Simulation summary

MnRuZn<sub>3</sub>Sn<sub>2</sub> (Pnma, #62); DFT (PBE); mean atomic volume 17.1 Å³/atom
Mo<sub>2</sub>S<sub>3</sub>Te (Imm2, #44), (010) biaxial strain, ε<sub>∥</sub> = +2.25%, ε<sub>⊥</sub> = 0; PBE+D3(BJ); strain energy 13.16 meV/atom; average in-plane stress (tensile positive) 4.911 GPa
Ba2SnPbO6 (Fm-3m), -1% biaxial strain in the (001) plane; PET-MAD-S 1.6+D3(BJ) (machine-learned potential); lowest optical-branch frequency at the BZ center (negative for an imaginary mode) -101.1 cm⁻¹
CrN (I4/mmm, #139), (001) biaxial strain, ε<sub>∥</sub> = +1%, ε<sub>⊥</sub> = 0; DFT (PBEsol); magnetic moment 0.00 μ_B/atom
HfTaCN (Pmm2); revTPSS; electronic DOS in a window of about ±0.4 eV centered on the Fermi energy 0.622 states/eV per atom
Cs<sub>3</sub>Rb<sub>2</sub>Br<sub>2</sub>I<sub>3</sub> (I4/mmm, #139), uniaxial [001] strain of +1.6%; DFT (PBEsol); effective mass of electrons 0.36 m_0
In2SbAs (Cm), R3m order; DFT (PBEsol); mean atomic volume 31.4 Å³/atom
HfTiIr<sub>2</sub>Si<sub>4</sub> (Pm, #6), uniaxial [010] strain of -3%; rev-vdW-DF2; electronic DOS in a window of about ±0.2 eV centered on the Fermi energy 0.541 states/eV per atom